Calculated properties

DFT-r2SCAN run on Cl at the Σ7 (321)[-111] symmetric tilt grain boundary in fcc Ir, one solute atom per 0.83 nm² (remark: this method missed its lab check) finished: segregation energy from a substitutional site in bulk Ir (negative if bound) (most stable site) = -2.24 eV